Simulation summary

Crystal & Symmetry & Theory & Remark & Energy of mixing ΔE$_{mix}$ (reference states: Al$_{2}$S$_{3}$ and Al$_{2}$Se$_{3}$, both in space group Imm2) [meV/atom] \\
\hline
Al$_{4}$Se$_{5}$S & Cm, #8 & vdW-DF-cx & doubtful: it includes the strain energy of another functional's geometry & 3.299 \\